First-principles data

HSE06 predicts that an interstitial Fe atom in baddeleyite-type hafnium oxide (charge -1, spin 1/2, about C1 symmetry, nucleus: Fe with 4 O at 1.95 to 2.20 Å and 5 Hf at 2.55 to 2.74 Å, part of the defect and with the most spin) (remark: transition-metal guests' couplings missed their lab check; the orbital term is left out, and may be large) has a ⁵⁷Fe hyperfine principal value of smallest magnitude of -21.6 MHz, a ⁵⁷Fe hyperfine coupling constant A2 (principal values A1, A2, A3 in order of magnitude) of -28.1 MHz, a largest-magnitude principal component of A(⁵⁷Fe) of -53.3 MHz and a core-polarization contribution to the ⁵⁷Fe isotropic hyperfine coupling constant of -53.0 MHz.
HSE06 gives interstitial Fe in alpha-quartz SiO2 (P3221) (charge +2, spin 2, about C1 symmetry, nucleus: Fe with 5 O at 2.00 to 2.31 Å, part of the defect and with the most spin) (remark: transition-metal guests' couplings missed their lab check; the orbital term is left out, and may be large) a ⁵⁷Fe hyperfine principal value of smallest magnitude of -5.20 MHz, a ⁵⁷Fe hyperfine coupling constant A2 (principal values A1, A2, A3 in order of magnitude) of -19.0 MHz, a largest-magnitude principal component of A(⁵⁷Fe) of -25.9 MHz and a core-polarization contribution to the ⁵⁷Fe isotropic hyperfine coupling constant of -31.5 MHz.
HSE06 gives Fe substituting for Ga next to a vacant N site in gallium nitride (charge 0, spin 2, about Cs symmetry, nucleus: Fe with 3 N at 1.99 to 2.03 Å, part of the defect and with the most spin) (remark: transition-metal guests' couplings missed their lab check; the orbital term is left out, and may be large) a ⁵⁷Fe hyperfine principal value of smallest magnitude of -0.03 MHz, a ⁵⁷Fe hyperfine coupling constant A2 (principal values A1, A2, A3 in order of magnitude) of -15.9 MHz, a largest-magnitude principal component of A(⁵⁷Fe) of -17.2 MHz and a core-polarization contribution to the ⁵⁷Fe isotropic hyperfine coupling constant of -29.9 MHz.
HSE06 gives an interstitial Fe atom next to an interstitial H atom in silicon (charge 0, spin 3/2, about Cs symmetry, nucleus: Fe with 9 Si at 2.39 to 2.88 Å, part of the defect and with the most spin) (remark: transition-metal guests' couplings missed their lab check; the orbital term is left out, and may be large) a ⁵⁷Fe hyperfine principal value of smallest magnitude of -9.47 MHz, a ⁵⁷Fe hyperfine coupling constant A2 (principal values A1, A2, A3 in order of magnitude) of -13.2 MHz, a largest-magnitude principal component of A(⁵⁷Fe) of -19.3 MHz and a core-polarization contribution to the ⁵⁷Fe isotropic hyperfine coupling constant of -29.9 MHz.
HSE06 gives Fe substituting for Si in 4H-silicon carbide (#186) (4H polytype, charge +2, spin 1, on the hexagonal site of Si, about C3v symmetry, nucleus: Fe with 4 C at 1.91 Å, part of the defect and with the most spin) (remark: transition-metal guests' couplings missed their lab check; may be spin-contaminated; the orbital term is left out, and may be large) a ⁵⁷Fe hyperfine principal value of smallest magnitude of -7.52 MHz, a ⁵⁷Fe hyperfine coupling constant A2 (principal values A1, A2, A3 in order of magnitude) of -7.52 MHz, a largest-magnitude principal component of A(⁵⁷Fe) of -7.56 MHz and a core-polarization contribution to the ⁵⁷Fe isotropic hyperfine coupling constant of -46.2 MHz.
HSE06 predicts that Fe on Ti's site in anatase TiO2 (I41/amd) (charge 0, spin 2, about D2d symmetry, nucleus: Fe with 6 O at 1.83 to 1.98 Å, part of the defect and with the most spin) (remark: transition-metal guests' couplings missed their lab check; the orbital term is left out, and may be large) has a ⁵⁷Fe hyperfine principal value of smallest magnitude of -16.1 MHz, a ⁵⁷Fe hyperfine coupling constant A2 (principal values A1, A2, A3 in order of magnitude) of -16.1 MHz, a largest-magnitude principal component of A(⁵⁷Fe) of -27.4 MHz and a core-polarization contribution to the ⁵⁷Fe isotropic hyperfine coupling constant of -31.1 MHz.
HSE06 gives Fe substituting for Si in sinoite (disilicon dinitride oxide) (charge -2, spin 2, about C1 symmetry, nucleus: Fe with 1 O at 1.88 Å and 3 N at 1.98 Å, part of the defect and with the most spin) (remark: transition-metal guests' couplings missed their lab check; the orbital term is left out, and may be large) a ⁵⁷Fe hyperfine principal value of smallest magnitude of -5.43 MHz, a ⁵⁷Fe hyperfine coupling constant A2 (principal values A1, A2, A3 in order of magnitude) of -18.1 MHz, a largest-magnitude principal component of A(⁵⁷Fe) of -25.2 MHz and a core-polarization contribution to the ⁵⁷Fe isotropic hyperfine coupling constant of -29.5 MHz.